We ran HSE06 on an Al dopant on a Sn site (AlSn) in ordered Mg1.5Cd0.5SnO4 [C2/m, #12] (1-in-4 replacement) (remark: doubtful: it includes the strain energy of another functional's geometry) and found that its substitution energy is -1.4 eV.

We ran MACE-MPA-0+D3(BJ) (machine-learned potential) on a Tl dopant on a Pb site (TlPb) in a sheet of ZnPbSeTe (1-in-9 replacement) and found that its substitution energy is -0.1 eV.

When a Pt dopant on a Ge site (PtGe) in L12 Ni3Ge (1-in-8 replacement) is calculated with r²SCAN, the substitution energy is 1.6 eV.

When Ag substituting for Ti in TiW7 [P-4m2] (1 in 4) is calculated with PET-OMat-S (machine-learned potential), the substitution energy is 2.8 eV.

We ran GGA-PBEsol on Be substituting for Si (site 2 of 2) in SiO2 [Ibam] (1 in 12) and found that its substitution energy is 6.3 eV.

When Re substituting for Pt in VPt3 [Pm-3m] (1 in 24) is calculated with r²SCAN (remark: doubtful: it includes the strain energy of another functional's geometry), the substitution energy is 0.6 eV.

We ran GGA-PBEsol on a Pt dopant on a Pd site (PtPd) (12-fold site) in SnPd7P2 [Fmmm, #69] (1-in-21 replacement) and found that its substitution energy is 0.2 eV.

When a Zr dopant on a Ta site (ZrTa) in TaP [I41md, #109] (1-in-18 replacement) is calculated with HSE06 (remark: doubtful: it includes the strain energy of another functional's geometry), the substitution energy is -0.5 eV.

When a Sb dopant on a Sn site (SbSn) (site 4 of 5) in ordered Sn0.625Ge0.375O [Pmm2, #25] (1-in-10 replacement) is calculated with rev-vdW-DF2 (remark: doubtful: two programs disagree under rev-vdW-DF2), the substitution energy is 1.3 eV.

We ran PET-MAD-S 1.6 (machine-learned potential) on B substituting for Ga (site 1 of 3) in Sc2In3Ga3N8 [P3m1] (1 in 12) and found that its substitution energy is 1.0 eV.

When P substituting for Te (next to 6 Te) in PbTe3 [P4/nmm] (1 in 24) is calculated with mBEEF (remark: doubtful: it includes the strain energy of another functional's geometry), the substitution energy is 1.1 eV.

We ran GGA-PBEsol on an Ir dopant on a Ru site (IrRu) in ZnRu2O6 [P42/mnm, #136] (1-in-8 replacement) and found that its substitution energy is 0.6 eV.

When a Li dopant on a Si site (LiSi) in Mn5Si3-type Y5Si3 (1-in-12 replacement) is calculated with GGA-PBEsol, the substitution energy is 2.9 eV.

When an In dopant on a Si site (InSi) in Al3CuLa3Si2 [P31m, #157] (1-in-6 replacement) is calculated with HSE06, the substitution energy is 0.6 eV.

We ran r²SCAN on a P dopant on a S site (PS) (site 1 of 3) in wurtzite-stannite ZnCu2GeS4 [Pmn21, #31] (1-in-16 replacement) and found that its substitution energy is 1.3 eV.

We ran r²SCAN on a Hf dopant on a Ca site (HfCa) in Cu4YCa2Ge4 [C2/m, #12] (1-in-6 replacement) and found that its substitution energy is -0.3 eV.

When In substituting for Bi in Bi2O2Se [I4/mmm] (1 in 10) is calculated with LDA (remark: doubtful: it includes the strain energy of another functional's geometry), the substitution energy is 0.0 eV.

When a W dopant on a Zr site (WZr) in GaRhRuZr [F-43m, #216] (1-in-8 replacement) is calculated with HSE06, the substitution energy is 3.2 eV.

We ran GGA-PBEsol on a Fe dopant on a Ti site (FeTi) in TiZr3N [R-3m, #166] (1-in-7 replacement) and found that its substitution energy is 0.6 eV.

When an As dopant on a Ga site (AsGa) in spinel Ga2ZnO4 [Fd-3m, #227] (1-in-8 replacement) is calculated with GAM (remark: doubtful: it includes the strain energy of another functional's geometry), the substitution energy is 3.2 eV.

We ran PET-OMat-S (machine-learned potential) on a Co dopant on a Si site (CoSi) (site 2 of 7) in ordered Ge3.5Si3.5C [P1, #1] (1-in-14 replacement) and found that its substitution energy is 0.8 eV.

When an O dopant on a F site (OF) in Tl2GeF6 [Fm-3m, #225] (1-in-24 replacement) is calculated with SevenNet-0 (machine-learned potential), the substitution energy is 2.7 eV.

When a Hf dopant on a Sc site (HfSc) in Rh5TiSc2B2 [P4/mbm, #127] (1-in-8 replacement) is calculated with r²SCAN, the substitution energy is 0.3 eV.

We ran BLYP on a Bi dopant on a Ru site (BiRu) in RuN2 [Pnnm, #58] (1-in-8 replacement) (remark: doubtful: it includes the strain energy of another functional's geometry) and found that its substitution energy is 2.8 eV.

When Sn substituting for Al (site 1 of 2) in In2GaAl3Sb6 [Pmm2] (1 in 6) is calculated with MS0 (remark: doubtful: it includes the strain energy of another functional's geometry), the substitution energy is 1.1 eV.

We ran SG4 on a Hf dopant on a Bi site (HfBi) in kawazulite (Bi2Te2Se) (1-in-14 replacement) (remark: doubtful: it includes the strain energy of another functional's geometry) and found that its substitution energy is -1.4 eV.

When Cl substituting for Te (site 3 of 3) in Ag2AlTe3 [Cc] (1 in 18) is calculated with WC (remark: doubtful: it includes the strain energy of another functional's geometry), the substitution energy is -1.2 eV.

We ran MACE-MPA-0 (machine-learned potential) on a Li dopant on an Ag site (LiAg) in chalcopyrite GaAgTe2 (1-in-8 replacement) and found that its substitution energy is -1.3 eV.

When Se substituting for O (site 1 of 2) in Mn3B2O6 [Pnnm] (1 in 24) is calculated with GGA-PBEsol (remark: not the ground state), the substitution energy is 4.8 eV.

We ran optB88-vdW on a Sc dopant on a Pt site (ScPt) (next to 3 Pt and 3 Te) in mitrofanovite Pt3Te4 (1-in-12 replacement) (remark: doubtful: it includes the strain energy of another functional's geometry) and found that its substitution energy is -1.6 eV.

When a Cr dopant on a Ru site (CrRu) in Al3Ru2 [I4/mmm, #139] (1-in-10 replacement) is calculated with GGA-PBEsol, the substitution energy is 1.6 eV.

We ran HSE06 on an Au dopant on an Ag site (AuAg) in Ag2Ba3 [R-3, #148] (1-in-12 replacement) and found that its substitution energy is -0.9 eV.